α-AlF3 (space group R-3c, rhombohedral), Se substitutional on F / HSE06 hybrid DFT / r_min(Se–F), charge state q = +5 1.66 Å / displacement of Se from the lattice site in charge state +5 0.96 Å / r_min(Se–F), charge state q = +4 1.72 Å / displacement of Se from the lattice site in charge state +4 1.51 Å / r_min(Se–F), charge state q = +3 1.80 Å / displacement of Se from the lattice site in charge state +3 1.52 Å